Calculated properties

1. the reaction Zr(C2H5)Cp2Cl* → ZrCp2Cl* + C2H5* on Al-terminated D023-ZrAl3(110): r²SCAN+rVV10//rev-vdW-DF2 (remark: this method puts whole depositions too far uphill) energy of reaction with all species adsorbed separately -0.61 eV